Computed values

Compound & Symmetry & System & Functional & Remark & Result \\
\hline
F-terminated m-HfO$_{2}$(-111) (18.3 F nm⁻²) & - & ligand transfer F* + NbCl5 → Cl* + NbFCl4, which hands Cl to a top Hf atom (originally bonded to 5 F and 3 O), lateral cell area of 1.31 nm² & r2SCAN+rVV10 & not checked against measurements; the product has a lower form; the starting site has a lower form; the surface is metastable, as it has a lower form & energy of the separated products relative to the most strongly bound state found 1.76 eV \\
isolated Mg adatom at the A-type step (square microfacet) of Pd(111) & - & - & transition-state theory on PBEsol & the same calculation in r2SCAN+rVV10 missed its lab check on barriers & rate constant k(25 °C) per path for descent of the step by hopping 3000 s⁻¹; rate constant k(100 °C) per path for descent of the step by hopping 190000 s⁻¹; rate constant k(250 °C) per path for descent of the step by hopping 2.2e+07 s⁻¹; rate constant k(400 °C) per path for descent of the step by hopping 3e+08 s⁻¹ \\
adsorbate-free Si(001)-(2x1) & - & band of the Ge-H stretch of GeH bonded to Ge and two Si (one mode per cell) at the reacting site after the step Ge2H6(g) → Ge2H5* + H* (at the two atoms of one dimer (bare Ge and bare Ge)), lateral cell size 2.4 nm² & r2SCAN+rVV10 & not checked against measurements; the product may have lower forms & infrared intensity I$_{⊥}$ (per cell, field perpendicular to the surface plane) 16 km/mol \\
gas-phase oxidative-addition pathway from Rh(CH$_{2}$CHCH$_{2}$)(CO)$_{2}$ + N$_{2}$H$_{4}$ to Rh(CH$_{2}$CHCH$_{2}$)(NH$_{2}$)$_{2}$(CO)$_{2}$ & - & - & PBE0-D3(BJ)//ωB97X-D3(BJ) & the same calculation in ωB97M-V missed its lab check on transition metals' reaction enthalpies; a species has a lower, rearranged form & enthalpy of reaction at 298 K 46.3 kJ/mol \\
In-As cleavage by aqueous acetic acid in an In(OH)$_{2}$(H$_{2}$O)-AsH$_{2}$ cluster representing InAs & - & 3 extra explicit H2O, [etchant] = 1 M, incoming ligand coordinates to the metal first & r2SCAN-D4/SMD//B3LYP-D4 & this method missed its lab check; includes the metal's uptake of water; the metal may hold too few waters & Gibbs free energy of the reactant complex relative to the separated reactants at 25 °C -31.2 kJ/mol; ΔG of TS1 for In-O bond formation at 25 °C with respect to the separate reactants -20.0 kJ/mol; Gibbs free energy of TS3 (In-As bond cleavage) relative to the separated reactants at 25 °C 4.2 kJ/mol \\
(110) surface of germanium with every outermost atom terminated by a single hydrogen atom & - & etch step (*Ge)(*GeH)2Ge• + CH3F(g) → (*Ge)(*GeH)2GeF + CH3(g) (the dangling bond taking F from CH3F), periodic slab with a lateral area of 1.36 nm² & HSE06-D3(BJ)//r2SCAN+rVV10 & its k-points omit Γ, so the gap may be too wide & calculated E$_{g}$ of the thin slab before reaction, surface states included 1.14 eV; slab HOMO energy vs. vacuum before the reaction step -5.04 eV; LUMO level of the slab before the etch step (E$_{vac}$ = 0) -3.90 eV; calculated thin-slab band gap including surface states at the transition state 1.12 eV; calculated thin-slab band gap including surface states after the reaction step and removal of any gaseous product 2.48 eV; E$_{HOMO}$ − E$_{vac}$ of the slab (after the step, any gaseous product desorbed) -5.35 eV \\
β-Ga2O3 & C2/m & Os on Ga's site, charge +1, spin 1, on the Ga site with 6 O at a mean 2.00 Å, about Cs symmetry, nucleus: Ga with 6 O at 1.91 to 2.16 Å, 3.14 Å from the atom with the most spin, mean of 2 alike & HSE06 & the isotropic part lacks core polarization & A$_{iso}$(⁶⁹Ga) 40.9 MHz; Ga-69 dipolar hyperfine constant A$_{dip}$ (A∥ = A$_{iso}$ + 2A_dip) 1.47 MHz \\
Rh(MeCp)(chd) adsorbed on Rh(211) precovered with 7.9 NH per nm² & - & 1.78 nm² cell, chd: 1,3-cyclohexadiene & rev-vdW-DF2 & this method missed its lab check on clean surfaces; an adsorbate's ring lies on the surface, and has nearly left its metal; it binds differently on the clean surface & ΔE$_{ads}$ relative to the clean surface (positive = weaker adsorption) 2.15 eV \\
bare monoclinic ZrO2(-111) & - & O atom (bonded to O, and to O of the surface) of intact adsorbed O3, coverage 0.75 per nm² & r2SCAN ΔSCF on r2SCAN+rVV10 geometries & not checked against measurements & initial-state term of ΔE$_{B}$(O 1s) relative to O bonded to O in gaseous O$_{3}$ 0.85 eV \\
α-cristobalite SiO2(101) with 4.9 single silanols per nm² & - & band of the torsion of OH bonded to B (mixed with the torsion of OH bonded to Si; the higher in wavenumber of 2 such; one mode per cell) at the reacting site before the step B-O-H* + Hf(NMe2)4 → B-O-Hf(NMe2)3* + HNMe2 (earlier: BCl3 binds at O-H and loses Cl as HCl, then H2O replaces the grafted group's Cl with OH, releasing HCl (twice)), 1.6 nm² cell & r2SCAN+rVV10 & not checked against measurements & infrared intensity I$_{⊥}$ (per cell, field perpendicular to the surface plane) 0.0 km/mol \\
N$_{4}$Si$_{3}$ & - & struck Si lattice atom, β-Si$_{3}$N$_{4}$, 4-coordinated (N), 182 atoms at 0 K, PKA along hexagonal [-0.54 0.06 0.49 -1], 34° from the nearest bonded-neighbour direction, 0.3 Å impact parameter on the Si atom 3.0 Å ahead & r2SCAN molecular dynamics & - & peak kinetic energy of the most energetic secondary recoil for a primary recoil of 42.8 eV 8.3 eV; peak kinetic energy of the most energetic secondary recoil for a primary recoil of 51.4 eV 9.3 eV; peak kinetic energy of the most energetic secondary recoil for a primary recoil of 56.3 eV 9.9 eV; peak kinetic energy of the most energetic secondary recoil for a primary recoil of 61.6 eV 11.1 eV; peak kinetic energy of the most energetic secondary recoil for a primary recoil of 67.5 eV 12.8 eV; peak kinetic energy of the most energetic secondary recoil for a primary recoil of 74 eV 14.8 eV \\
a-Ta$_{3}$N$_{5}$ & - & reaction Ta-N + H2 → Ta-H + H-N of one molecule with one Ta-N bond, at a typical 2.18 Å bond making Ta–N–Ta angles of 92° and 95°, target Ta bonded to 6 N, leaving N to 3 Ta & rev-vdW-DF2 on r2SCAN+rVV10 geometries & barely checked against measurements; a learned potential made the glass; probably about 0.2 eV too low, to judge by coupled cluster on molecules; the search is unsure in glasses with a metal; includes the molecule's move from another atom, where it may react more easily; the attacked bond doesn't fully break & E$_{a}$ (from the molecule's lowest state next to the bond) 0.52 eV \\
short-circuited V(111)/wurtzite AlN(0001)/V(111) capacitor & - & film: 8 cation layers, single domain, electrodes: BCC V strained to film, interfaces: abrupt & HSE06 band edges on the r2SCAN+rVV10 line-up & this method missed its lab check; an electrode reconstructed & n-type Schottky barrier with polarisation pointing away from the interface 2.72 eV; Φ$_{n}$ (P pointing toward the interface) 2.48 eV; p-type Schottky barrier with polarisation pointing away from the interface 2.94 eV; hole barrier height for polarization directed toward the interface 3.18 eV \\
indium gallium oxide (amorphous, 1 In per 5 Ga) & - & Ga atom (bonded to 4 O at 1.83 to 1.92 Å), defect-free quenched configuration #6 & LAK on r2SCAN geometries & such values missed their lab check; a learned potential made the glass & ⁷¹Ga C_Q 20.1 MHz \\
S-substitutional Pt in freestanding ML 1T-HfS$_{2}$ & - & - & r2SCAN+rVV10 & a lower bound, as the guest's own compounds aren't counted; not checked against measurements & formation energy at q = 0 under hafnium-rich conditions with face-centered cubic platinum as the Pt source -0.06 eV; formation energy at q = 0 under sulfur-rich conditions with face-centered cubic platinum as the Pt source 2.54 eV \\
a 5-atom Mo cluster on bare IrO2(110) & - & lowest form found, unreacted with the surface & RPBE & the same calculation in r2SCAN+rVV10 missed its lab check; rests on an intact structure that is metastable against reacting with the surface; the thin slab distorts & per-atom energy with the bulk metal as zero 0.81 eV; average energy per atom needed to remove all atoms of the cluster from the surface to vacuum as free atoms 4.84 eV; splitting energy into 3-atom + 2-atom adsorbed clusters 0.36 eV \\